DFT results

Within r²SCAN+rVV10, Bi2GaSe4Cl (space group C2/m) is found to have a NN Ga–Se separation of 2.53 Å, a NN Bi–Se separation of 2.78 Å and a NN Bi–Cl separation of 3.13 Å. Ca2PdCu3P4 (calcium palladium copper phosphide) (space group P-4m2) was studied in r²SCAN, where its bulk elastic modulus equals 104 GPa. Within r²SCAN+U+rVV10 shifted to the HSE06 gap, Fr3CoO3 (space group P21/m) is found to have an index of refraction along b at a wavelength of 589 nm of 1.84, an index of refraction at 589 nm for light polarized 36° from the c-axis of 1.96 and an index of refraction at 47° to the a-axis for a wavelength of 589 nm of 2.02. Within r²SCAN, intermetallic PrCu2Sn2 (space group P4/nmm) is found to have a CIELAB lightness of 79, a CIELAB a* of -1, a yellowness (b*) of 1 and a chroma in the CIE L*a*b* colour space of 1. intermetallic YCu2 (space group Imma) was studied in r²SCAN, where its yttrium 4d occupation number per atom equals 2.3, its barycentre of the filled part of the Y 4d band referenced to the Fermi energy equals -2.35 eV, its copper 3d occupation number per atom equals 9.7 and its barycentre of the filled part of the Cu 3d band referenced to the Fermi energy equals -3.23 eV. La2Ni3PtSb4 (lanthanum nickel platinum antimonide) (space group P-4m2) was studied in HSE, where its calculated band-gap energy (incl. SOC) equals 0.00 eV. intermetallic La5AgGa4 (space group P4/mmm) was studied in r²SCAN, where its lanthanum 5d occupation number per atom equals 2.2, its barycentre of the filled part of the La 5d band referenced to the Fermi energy equals -1.84 eV, its lanthanum 4f occupation number per atom equals 0.2, its barycentre of the filled part of the La 4f band referenced to the Fermi energy equals -1.06 eV, its silver 4d occupation number per atom equals 9.8 and its barycentre of the filled part of the Ag 4d band referenced to the Fermi energy equals -4.94 eV. RbNa2CeCl6 (rubidium sodium cerium chloride) (space group R3) was studied in HSE, where its largest magnitude of the magnetisation integrated over one Ce-centred atomic sphere equals 0.98 Bohr magnetons. La2NbO5 (space group Pnma) was studied in r²SCAN, where its ρλ along the worst axis equals 609 ×10⁻¹⁶ Ω m² and its transport spin polarization equals 100 %. Within r²SCAN, ordered PtGa0.75Al0.25 (space group R3) is found to have a real relative permittivity (n² − k²) at 633 nm of 5.9 and an imaginary part of the dielectric constant at a wavelength of 633 nm of 18. Within r²SCAN+rVV10, Rb3ZrSe3 (rubidium zirconium selenide) (space group C2/m) is found to have an energy above hull (E_hull) of 35 meV per atom, a crystal binding energy relative to isolated atoms of 3.80 eV per atom and a D_calc of 3.78 g cm⁻³. Within r²SCAN, Sr2Ir3CuAs4 (strontium iridium copper arsenide) (space group P-4m2) is found to have an ωp of 3.97 eV, an rms band velocity at the Fermi level of 4.70 ×10⁵ m/s, a ρλ of 15.9 ×10⁻¹⁶ Ω m², a smallest principal plasma frequency of 2.34 eV, a ħω_p (max) of 4.57 eV and a figure of merit ρλ along the optimal transport axis of 12.1 ×10⁻¹⁶ Ω m². Within r²SCAN, Li2PbGeSe4 (space group I-42m) is found to have an effective hole mass parallel to the ab plane of 0.56 m_e and a hole mass parallel to the c-axis of 1.3 m_e. Within r²SCAN shifted to the HSE06 gap, SmCuOTe (space group P4/nmm) (remark: 4f levels left out) is found to have a calculated absorption onset relative to the band gap of 0.59 eV, a threshold energy for direct absorption of 10 per micrometer of 3.19 eV, an α_direct at λ = 589 nm of 0.00 per μm and a limiting efficiency of a 0.5-micrometre-thick solar cell based on the direct absorption spectrum of 5.7 %. Y5Zn4Ga (space group P4/mmm) was studied in r²SCAN, where its volume-normalized absorption cross section of a small nanosphere in water (400–700 nm) equals 15 μm²/μm³ and its volume-normalized absorption cross section of a small nanosphere in water (700–1350 nm) equals 5.1 μm²/μm³. Within r²SCAN, Ga4Se3 (gallium selenide) (space group Pnnm) is found to have a gallium 4s occupation number per atom of 1.3, a band center ε_4s − E_VBM of occupied Ga states of -5.42 eV, a gallium 4p occupation number per atom of 1.6, a selenium 4p occupation number per atom of 4.4 and a band center ε_4p − E_VBM of occupied Se states of -3.07 eV.